DFT results

MACE-MPA-0 (machine-learned potential) gives ordered CuSn₀.₅Ge₀.₅O₃ (Pmm2) (remark: doubtful: it includes the strain energy of another functional's geometry) an energy of mixing ΔE_mix (reference states: CuGeO₃ and CuSnO₃, both in space group Pmma) of 17.58 meV per atom.
r2SCAN gives the (11-20) surface of MgZn3S3Se (P3m1) (7.8 Å film) an electron affinity χ of 3.20 eV.
PET-OMat-S (machine-learned potential) predicts that the (110) facet of Hf₅TaFe₄ (P4/mmm) (8.8 Å film) has a surface energy of 1.99 J/m^2.
LDA predicts that Nb₃W₃Ga₂ (R32) (remark: doubtful: it includes the strain energy of another functional's geometry) has a formation enthalpy of -0.09 eV atom⁻¹.